DFT results

Q: What does r2SCAN+rVV10 give for Ta(NMe2)5 adsorbed on dried amorphous SiO2, with strained, exposed Si and 1.4 free OH per nm² (coverage 0.69 per nm², intact) (remark: this method missed its lab check; one small patch, and a learned potential made the glass; the surface is metastable, as it has a lower form; at best metastable, as a reacted form is lower in r2SCAN+rVV10)?
A: The adsorption energy (negative if bound) is -1.71 eV.